According to r2SCAN+D3(BJ)-ATM, a neutral S interstitial in Zr3S in P1 (32-atom cell, S-rich) has an energy of formation of -0.8 eV. According to HSE12, LaCu2Zn2 in I4/mmm has a density of states within about 0.4 eV of the Fermi energy of 0.519 states/eV per atom. According to r²SCAN, a Ga dopant on an Al site (GaAl) (site 2 of 2) in La12AgAl3 in P4/mmm (1/6 substitution) has a density of states within about 0.4 eV of the Fermi energy of 1.183 states/eV per atom. At the WC level, ZrCu4Zn in F-43m shows a density of states within about 0.4 eV of the Fermi energy of 0.369 states/eV per atom. At the PBEsol+U level, RbKNaCuF6 in F-43m shows a theoretical Eg of 1.8 eV. According to PBEsol, the Pu2Pd2In(100) surface in P4/mbm (3.7 Å slab) (remark: not the ground state) has a net magnetic moment μ of 2.3 μB/atom. At the HSE06 level, a Ba dopant on a K site (BaK) in RbK2I3 in Immm (1/10 substitution) (remark: doubtful) shows a substitution energy of 0.9 eV. According to PET-OMat-S (machine-learned potential), a Lu dopant on an In site (LuIn) in B1 indium(II) selenide (1/16 substitution) has a substitution energy of -2.8 eV. According to HSE06, the La3GeS2(11-20) surface in P-3m1 (4.2 Å slab) has a theoretical Eg of 0.0 eV. At the r²SCAN level, the (001) surface of Sc3GeS2 in Immm (16.7 Å film) shows a surface energy of 1.1 J m⁻². According to PBEsol, BaAu3Si in R3 has a unit-cell edge length a of 6.767 angstrom and a c-axis length of 8.540 angstrom. According to PET-OMat-S (machine-learned potential), Pt6Ni5Si in Cmmm (remark: without LO-TO splitting) has an ω_max(Γ) of 276 cm^-1. According to PBEsol, SrO3 in Aea2 has a compression modulus of 63 GPa. According to HSE06, La2ZnTiO6 in P21/c has a minimum interatomic distance of 1.947 angstrom. According to HSE06, the strontium zincate(010) surface in Pnma (5.0 Å slab) has an electron affinity of 2.3 eV. According to r²SCAN, the Sr3SSe2(010) surface in Immm (12.3 Å slab) has a valence band maximum below the vacuum level of 4.7 eV. According to SevenNet-l3i5+D3(BJ) (machine-learned potential), Y4N2BrCl5 in Cm has a VRH shear modulus G of 20.27 GPa, a Hill Young's modulus EH of 50.72 GPa, a max. Γ phonon freq. (computed cell) of 575.6 cm^-1, a mixing enthalpy with respect to C2/m Y2NCl3 and C2/m Y2NBr3 of -2.762 meV/atom, a Poisson's ratio (Hill) of 0.251 and a vL (polycrystal) of 3.936 km/s. According to r2SCAN+D3(BJ), a neutral Cu-on-Pd antisite (CuPd) in Pd4Cu5 in Immm (calculated in a cell of 27 atoms) has a density of states within about 0.4 eV of the Fermi energy of 0.439 states/eV per atom. At the PBEsol level, HfSc7As4 in I-42m shows an E_f of -1.0 eV per atom. According to TPSS, a neutral Sc vacancy defect (VSc) (site 4 of 4) in Sc9HfAl2 in P4/mmm (calculated in a cell of 24 atoms) has a density of states within about 0.4 eV of the Fermi energy of 1.310 states/eV per atom. According to r2SCAN+D3(BJ), Ti3Sn12S15PSe14 in P31m has a unit-cell edge length a of 6.391 angstrom and a c-axis length of 30.00 angstrom. According to r²SCAN, a neutral B vacancy defect (VB) (site 4 of 5) in B5N2PAs2 in Cm (calculated in a cell of 30 atoms) (remark: doubtful: the result may have an error that comes from the set-up or the analysis) has an average nearest-neighbor outward relaxation at the defect site of 0.409 angstrom. According to BEEF-vdW, ordered Zr0.5Ti2.5Pt2Ni in Pm has a density of states within about 0.4 eV of the Fermi energy of 0.851 states/eV per atom. At the PBEsol level, the (010) surface of MgZrNi2 in Amm2 (5.0 Å film) shows a density of states within about 0.2 eV of the Fermi energy of 0.889 states/eV per atom.